First-principles data

* an isolated pair of neutral In and Re atoms, lowest electronic state found, relative to the separate atoms: scalar-relativistic r2SCAN (remark: not checked against measurements; lacks spin-orbit coupling, which matters here) V(r = 1.1 Å) 179.4 eV, V(r = 1.2 Å) 117.6 eV, V(r = 1.3 Å) 77.89 eV, V(r = 1.4 Å) 51.41 eV, V(r = 1.5 Å) 34.00 eV, V(r = 1.6 Å) 22.42 eV
* isolated neutral Zn–Kr atom pair, lowest electronic state found, relative to the separated-atom limit: scalar-relativistic Hartree-Fock (remark: not checked against measurements) V(r = 2 Å) 3.910 eV, V(r = 2.2 Å) 2.381 eV, V(r = 2.4 Å) 1.508 eV, V(r = 2.6 Å) 0.972 eV, V(r = 2.8 Å) 0.629 eV, V(r = 3 Å) 0.405 eV
* isolated neutral O–Rb atom pair, lowest electronic state found, relative to the separated-atom limit: scalar-relativistic ωB97M-V (remark: not checked against measurements) V(r = 1 Å) 43.90 eV, V(r = 1.1 Å) 25.76 eV, V(r = 1.2 Å) 15.13 eV, V(r = 1.3 Å) 8.804 eV, V(r = 1.4 Å) 4.900 eV, V(r = 1.5 Å) 2.346 eV
* isolated neutral Ga–Xe atom pair, lowest electronic state found, relative to the separated-atom limit: scalar-relativistic ωB97M-V (remark: not checked against measurements) V(r = 1.3 Å) 58.08 eV, V(r = 1.4 Å) 40.57 eV, V(r = 1.5 Å) 28.55 eV, V(r = 1.6 Å) 20.20 eV, V(r = 1.8 Å) 10.25 eV, V(r = 2 Å) 5.295 eV
* isolated neutral H–Fe atom pair, lowest electronic state found, relative to the separated-atom limit: scalar-relativistic MP2 (remark: not checked against measurements) V(r = 0.05 Å) 5223.8 eV, V(r = 0.07 Å) 3308.7 eV, V(r = 0.1 Å) 1960.5 eV, V(r = 0.125 Å) 1384.4 eV, V(r = 0.15 Å) 1028.2 eV, V(r = 0.2 Å) 618.0 eV
* isolated neutral Li–B atom pair, lowest electronic state found, relative to the separated-atom limit: scalar-relativistic MP2 (remark: not checked against measurements) V(r = 1.2 Å) 3.774 eV, V(r = 1.3 Å) 2.291 eV, V(r = 1.4 Å) 1.190 eV, V(r = 1.5 Å) 0.400 eV, V(r = 1.6 Å) -0.137 eV, V(r = 1.8 Å) -0.830 eV
* isolated neutral O–Zr atom pair, lowest electronic state found, relative to the separated-atom limit: scalar-relativistic CCSD(T) (remark: not checked against measurements) V(r = 0.8 Å) 122.8 eV, V(r = 0.9 Å) 67.82 eV, V(r = 1 Å) 36.58 eV, V(r = 1.1 Å) 18.42 eV, V(r = 1.2 Å) 7.246 eV, V(r = 1.3 Å) 0.321 eV
* isolated neutral F–Tl atom pair, lowest electronic state found, relative to the separated-atom limit: scalar-relativistic MP2 (remark: not checked against measurements; lacks spin-orbit coupling, which matters here) V(r = 0.9 Å) 137.5 eV, V(r = 1 Å) 86.35 eV, V(r = 1.1 Å) 53.44 eV, V(r = 1.2 Å) 31.46 eV, V(r = 1.3 Å) 17.17 eV, V(r = 1.4 Å) 8.096 eV
* an isolated pair of neutral Co and Rh atoms, lowest electronic state found, relative to the separate atoms: scalar-relativistic r2SCAN (remark: not checked against measurements; r2SCAN's free Co atom has a configuration that isn't the lowest in CCSD(T)) V(r = 1.5 Å) 6.304 eV, V(r = 1.6 Å) 2.475 eV, V(r = 1.8 Å) -1.490 eV, V(r = 2 Å) -2.552 eV
* isolated neutral Tc–Te atom pair, lowest electronic state found, relative to the separated-atom limit: scalar-relativistic r2SCAN (remark: not checked against measurements) V(r = 0.8 Å) 628.9 eV, V(r = 0.9 Å) 396.5 eV, V(r = 1 Å) 258.2 eV
* isolated neutral Sc–Y atom pair, lowest electronic state found, relative to the separated-atom limit: scalar-relativistic PBE0 (remark: not checked against measurements) V(r = 0.25 Å) 8712.9 eV, V(r = 0.3 Å) 5742.4 eV, V(r = 0.35 Å) 3990.1 eV, V(r = 0.4 Å) 2744.3 eV, V(r = 0.45 Å) 1949.4 eV, V(r = 0.5 Å) 1432.6 eV
* isolated neutral Kr–Ag atom pair, lowest electronic state found, relative to the separated-atom limit: scalar-relativistic CCSD(T) (remark: not checked against measurements) V(r = 1.1 Å) 123.7 eV, V(r = 1.2 Å) 80.02 eV, V(r = 1.3 Å) 52.66 eV, V(r = 1.4 Å) 35.01 eV, V(r = 1.5 Å) 23.37 eV, V(r = 1.6 Å) 15.63 eV